Calculated properties

compound & space group & method & m$_h$* (8° from a) [m₀] & hole eff. mass (8° from ab-plane normal) [m₀] \\
\hline
(CO$_2$)(Cl$_2$) & C2/m & r2SCAN+rVV10 & 2.0 & 5.5 \\